DFT results

| compound | symmetry | case | method | remark | result |
|---|---|---|---|---|---|
| CdHgS2 | R3m | - | r²SCAN | - | lowest optical phonon at the zone centre (negative if imaginary) 20.43 cm⁻¹ |
| CaSb2HfO6 | R3 | - | r²SCAN | doubtful | lowest optical phonon at the zone centre (negative if imaginary) 26.62 cm⁻¹; mean electronic relative permittivity 3.773; long-wavelength refractive index (mean over directions) 1.942; birefringence (extraordinary less ordinary index) -0.078 |
| trigonal Ga8 Se7 Te1 | P3m1 | -0.75% [11-20] uniaxial strain | r²SCAN+D3(BJ) | - | lowest optical phonon at the zone centre (negative if imaginary) 11.78 cm⁻¹ |
| tetragonal Al3 P1 Sb2 | I-4m2 | under biaxial strain of -1% in the (110) plane | PBEsol | - | lowest optical phonon at the zone centre (negative if imaginary) 55.92 cm⁻¹; mean lattice thermal conductivity at 300 K 21.82 W/(m K); lattice thermal conductivity across the c axis at 300 K 24.59 W/(m K); mean lattice thermal conductivity at 300 K with a single isotope of each element 22.10 W/(m K) |
| orthorhombic As1 Ga3 In1 N1 P2 | Pmm2 | - | MACE-MPA-0 (machine-learned potential) | - | lowest optical phonon at the zone centre (negative if imaginary) 69.02 cm⁻¹ |
| tetragonal scandium copper selenide ScCuSe2 | P-42_1m | lattice fixed to that of ScCuS2 | HSE06 | - | lowest optical phonon at the zone centre (negative if imaginary) 66.08 cm⁻¹ |
| tetragonal MgHfZrPd intermetallic | P4mm | - | PBEsol | - | lowest optical phonon at the zone centre (negative if imaginary) 119.8 cm⁻¹; resistivity from phonons at 300 K (in the basal plane) 17.41 μΩ cm; resistivity from phonons at 300 K (along c) 21.96 μΩ cm; electron-phonon coupling constant λ 0.339; electrons' mean free path at 300 K 8.384 nm |
| rhombohedral KIO3 | - | - | PBEsol | - | lowest optical phonon at the zone centre (negative if imaginary) 87.54 cm⁻¹ |
| hexagonal YCu2Al3 intermetallic | P6/mmm | [0001]–[11-20] shear strain: +3% | MACE-MPA-0 (machine-learned potential) | - | lowest optical phonon at the zone centre (negative if imaginary) 117.1 cm⁻¹ |
| GaMoO4F | P4/nmm | - | SevenNet-0 (machine-learned potential) | - | lowest optical phonon at the zone centre (negative if imaginary) -58.33 cm⁻¹ |
| tetragonal As1 Ba4 I1 Te2 | I4/mmm | - | PBEsol | - | lowest optical phonon at the zone centre (negative if imaginary) 38.21 cm⁻¹ |
| orthorhombic Cd1 Hf1 Na2 Se2 Te2 | Fmm2 | - | HSE06 | - | lowest optical phonon at the zone centre (negative if imaginary) 37.38 cm⁻¹ |
| hexagonal aluminum boride AlB2 | P6/mmm | - | LDA | - | lowest optical phonon at the zone centre (negative if imaginary) 303.3 cm⁻¹ |
| C15 TaV2 | Fd-3m | - | HSE06 | - | lowest optical phonon at the zone centre (negative if imaginary) 19.21 cm⁻¹ |
| MgSeO4 | I-4 | +0.75% biaxial strain in the (001) plane | PBEsol | - | lowest optical phonon at the zone centre (negative if imaginary) 94.15 cm⁻¹; mean electronic relative permittivity 2.196; long-wavelength refractive index (mean over directions) 1.482; birefringence (extraordinary less ordinary index) 0.004 |
| InB3P2Sb2 | P-4m2 | - | r²SCAN | - | lowest optical phonon at the zone centre (negative if imaginary) 74.99 cm⁻¹ |